DFT results

Compound	Case	Method	Remark	Zero-point correction to the adsorption energy before reaction [eV]
H-saturated diamond(111) surface with each top C bearing one H	etch step (*C)3CH + Cl(g) → (*C)3C• + HCl(g) (Cl• taking H), 0.88 nm² cell	r2SCAN+rVV10	the gas has taken charge in one state, which semilocal DFT tends to put too low; without the halogen atom's spin-orbit coupling	0.01